With optB88-vdW//rev-vdW-DF2, we obtain for the dissociation step *CHCHCCHCHCHC → *CCHCHCHC + *C2H2 on the (111) facet of Pt (remark: the same calculation in rev-vdW-DF2 missed its lab check) a reaction barrier measured from the adsorbed reactant of 1.31 eV.

Calculations on substitutional tantalum on the silicon site in 4H-SiC (polytype 4H, cubic (k) Si lattice site, charge state q = +1) with HSE06 (partly with r2SCAN force constants) + T-matrix (remark: not checked against measurements; the defect's scattering is probably a little low; a charged defect's resonance can depend on the cell's size; from a small supercell, whose images affect the defect strongly) yield a lowest resonance frequency of phonon scattering from scattering phase shifts, sharp and broad resonances alike of 3.5 THz.

Calculations on a C atom (in C9H24HfN3; bonded to 2 H, N and C; one of 3 alike) of the adsorbed product of the step O-H* + Hf(NEtMe)4 → O-Hf(NEtMe)3* + HNEtMe on chlorinated α-Al2O3(0001) (5.1 terminal Cl/nm², 5.1 bridging OH/nm²) (surface concentration Γ = 0.73 nm⁻²) with HSE06 ΔSCF on r2SCAN+rVV10 geometries (remark: not checked against measurements; the product may have lower forms) yield an EB(C 1s) − EB(C 1s of C bonded to 2 H, N and C in gas-phase Hf(NEtMe)4) of 1.47 eV.

With RPBE//rev-vdW-DF2, we obtain for MoF* → Mo* + F* on Si-terminated Mo3Si(110) with 14.8 Si/nm² preadsorbed (surface cell area 1.35 nm²) (remark: the layer has a lower arrangement that the search missed; the barrier may be too high, as the path starts above the reactants' lowest state; the saddle has no imaginary mode on a rigid slab; the surface itself rearranges; a lower path, on which other bonds change too, may exist) a transition-state energy relative to that on the clean surface, both referenced to the gas phase of -0.47 eV.

Calculations on an O atom (of a hydroxyl; neighbours In at 2.11 Å (which has 5 O), In at 2.28 Å (5 O), In at 2.36 Å (5 O); H at 1.009 Å; 1.01 Å from the defect) at an O vacancy holding two H (charge +2; as one H on metal and a hydroxyl; the missing O was bonded to 3 In; nearest metals In at 1.9 Å, In at 2.3 Å, In at 2.7 Å, Zn at 3.3 Å and Zn at 3.4 Å) in amorphous In-Zn oxide (In:Zn = 1:1) with LAK ΔSCF on r2SCAN geometries (remark: a learned potential made the glass; includes a lasting rearrangement of the glass; without the cell's charged background, about 0.2 eV higher per unit of positive charge) yield a core-electron binding energy shift ΔCEBE of O 1s from the O mean in the defect-free film of 1.74 eV.

Calculations on substitutional iron on the gallium site in GaInZnO4 in R3m (ordered cell, q = +1, 4 unpaired spins, no phonon-electron scattering, n_def = 1e20 cm⁻³, 300 K, BTE-RTA) with r2SCAN + T-matrix and Boltzmann transport (remark: this method missed its lab check on dopants that give free carriers; the defect's scattering is probably a little low; leaves out scattering by the defect's spin or reorientation; the change in the bonds probably reaches beyond the atoms calculated; the real, disordered material conducts heat much less well) yield a phonon MFP at 50% thermal conductivity accumulation of 170 nm.

Calculations on an ordered monolayer of the thiol C12H10S (R-SH → RS* + ½ H2, R = biphenyl-4-yl) on bare Al(111) (3.63 molecules per nm², 1 per cell) with r2SCAN+rVV10 on rev-vdW-DF2 geometries (remark: this kind of calculation missed its lab check; such changes were mostly too negative; a thicker slab binds a little more weakly) yield a work-function modification Δϕ due to the coating of -0.66 eV.

Calculations on a Si atom (in C6H18N3Si; bonded to H and 3 N, and to N of the surface) of reacted SiH(NMe2)3 (split into C6H18N3Si (on N and Si) and H (on N)) on clean β-Si3N4(0001) slab (surface concentration Γ = 0.67 nm⁻²) with HSE06 ΔSCF on r2SCAN+rVV10 geometries (remark: not checked against measurements; the surface is metastable, as it has a lower form; other products may be lower) yield a Si 2p3/2 BE shift relative to Si bonded to H and 3 N in gaseous SiH(NMe2)3 of 1.31 eV.

Calculations on the reaction CH3OH* → CH3O* + H* on Ir(111) precovered with 3.9 CO per nm² (1.03 nm² cell) with RPBE//rev-vdW-DF2 (remark: the reactant is unbound in this method, so this means little) yield a reaction barrier measured from the adsorbed reactant of 0.89 eV.

With LAK with a full core hole on r2SCAN geometries, we obtain for an O atom (of a hydroxyl; neighbours Ga at 1.88 Å (which has 5 O), Zn at 1.96 Å (4 O); H at 1.002 Å; 1.0 Å from the defect) at interstitial H (charge +1; as a hydroxyl; nearest metals Zn at 2.3 Å, Ga at 2.3 Å, Zn at 2.8 Å, Ga at 2.9 Å and Ga at 3.0 Å) in amorphous In-Ga-Zn oxide (In:Ga:Zn = 1:3:2) (1 eV broadening, energy scale calibrated to ZnO's measured peak) (remark: such values missed their lab check; a learned potential made the glass; includes a lasting rearrangement of the glass) an O K-edge absorption threshold (taken at a cross-section of 0.25 Mb) of 534.07 eV, an O K-edge XAS centroid (528–548 eV) of 539.36 eV and an energy of the absorption maximum in the single-peaked O K-edge spectrum of 538.9 eV.

With PBEsol, we obtain for planar-constrained hexagonal h-GaN with 25% of the cations replaced by Ca and 25% by Sn (no applied stress, one SQS realization with cell contents Ga24Ca12Sn12N48) (remark: not checked against measurements) an energy above the wurtzite phase of 212.9 meV per formula unit.

Calculations on electron-impact ion-pair formation from gas-phase TiCl3(OAc) yielding TiCl3⁻ and rearranged OAc⁺ with CCSD(T)//ωB97X-D3(BJ) (remark: not checked against measurements; some of this molecule's thresholds have a large triples correction) yield a 0 K thermochemical limit for the reaction of 10.02 eV.